First-principles data

Na2K2OI2 (I4/mmm, #139), +3.6% (001) biaxial strain, out-of-plane dimension fixed by PBEsol => mean nearest-neighbour (NN) spacing 2.618 angstrom, shortest bond length from Na to its first coordination sphere 2.219 angstrom, maximum first-shell bond length around sodium 2.219 angstrom
CuAl (P-6m2, #187), +2.4% (0001) biaxial strain, out-of-plane dimension fixed by LDA => mean nearest-neighbour (NN) spacing 2.566 angstrom, shortest bond length from Al to its first coordination sphere 2.566 angstrom, maximum first-shell bond length around aluminum 2.797 angstrom
MgSnN2 (P-6m2), on the lattice of MgGeN2 by PBE => mean nearest-neighbour (NN) spacing 2.043 angstrom, mean bond length between the Sn site and its 5 nearest neighbours 2.062 angstrom
W2Ta5C7 (R-3m, #166), +2% [1-100] uniaxial strain, lateral dimensions fixed by r²SCAN => mean nearest-neighbour (NN) spacing 2.208 angstrom, shortest bond length from C to its first coordination sphere 2.157 angstrom, maximum first-shell bond length around carbon 2.307 angstrom
Ta3ZrC4 (C2/m, #12), +1% (001) biaxial strain, out-of-plane dimension fixed by r²SCAN => mean nearest-neighbour (NN) spacing 2.247 angstrom, shortest bond length from C to its first coordination sphere 2.224 angstrom, maximum first-shell bond length around carbon 2.324 angstrom
GeSSe, two-dimensional (2D) nanosheet, ε_biax = +1.6% in plane by PBEsol => mean nearest-neighbour (NN) spacing 2.480 angstrom, thickness between the outermost atoms 2.867 angstrom, shortest bond length from S to its first coordination sphere 2.452 angstrom, maximum first-shell bond length around sulfur 2.452 angstrom
MoAl6O12 (R-3, #148), shear strain of +2.25% between the [11-20] and [1-100] directions by r²SCAN => mean nearest-neighbour (NN) spacing 1.863 angstrom, shortest bond length from O to its first coordination sphere 1.826 angstrom, maximum first-shell bond length around oxygen 2.033 angstrom
Hf4CN3 (Cmmm, #65), +3% [100] uniaxial strain, lateral dimensions fixed by PBEsol => mean nearest-neighbour (NN) spacing 2.256 angstrom, shortest bond length from Hf to its first coordination sphere 2.247 angstrom, maximum first-shell bond length around hafnium 2.316 angstrom
HfWS4, two-dimensional (2D) nanosheet by PBEsol => mean nearest-neighbour (NN) spacing 2.435 angstrom, thickness between the outermost atoms 3.166 angstrom, length of lattice vector a 3.280 angstrom, unit-cell parameter b 5.818 angstrom, mean bond length between the Hf site and its 6 nearest neighbours 2.519 angstrom
novgorodovaite (CaCH2O3Cl), +2% (001) biaxial strain, out-of-plane dimension fixed by PBEsol => mean nearest-neighbour (NN) spacing 1.425 angstrom, shortest bond length from O to its first coordination sphere 1.000 angstrom, maximum first-shell bond length around oxygen 1.267 angstrom
GaInS2 (R3m, #160), +2% (0001) biaxial strain, out-of-plane dimension fixed by PBE+D3(BJ) => mean nearest-neighbour (NN) spacing 2.463 angstrom, shortest bond length from Ga to its first coordination sphere 2.409 angstrom, maximum first-shell bond length around gallium 2.635 angstrom
SnGe3S4 (C2/m), -3% biaxial strain in the (001) plane, other dimensions held by r²SCAN => mean nearest-neighbour (NN) spacing 2.581 angstrom, shortest bond length from Ge to its first coordination sphere 2.511 angstrom, maximum first-shell bond length around germanium 3.018 angstrom
zincblende AlP, shear strain of +1.5% between the [110] and [001] directions by PBEsol => mean nearest-neighbour (NN) spacing 2.365 angstrom, shortest bond length from P to its first coordination sphere 2.365 angstrom, maximum first-shell bond length around phosphorus 2.378 angstrom
Sc2InGaO6 (R3), +1.5% biaxial strain in the (0001) plane, other dimensions held by r²SCAN => mean nearest-neighbour (NN) spacing 2.052 angstrom, shortest bond length from O to its first coordination sphere 1.987 angstrom, maximum first-shell bond length around oxygen 2.315 angstrom
TaAlO4 (C2/m, #12), -1.5% [010] uniaxial strain, lateral dimensions fixed by PBE => mean nearest-neighbour (NN) spacing 1.869 angstrom, shortest bond length from Ta to its first coordination sphere 1.820 angstrom, maximum first-shell bond length around tantalum 2.294 angstrom
InScN2 (R-3m, #166), +3.6% (0001) biaxial strain, out-of-plane dimension fixed by PBEsol => mean nearest-neighbour (NN) spacing 2.319 angstrom, shortest bond length from Sc to its first coordination sphere 2.300 angstrom, maximum first-shell bond length around scandium 2.300 angstrom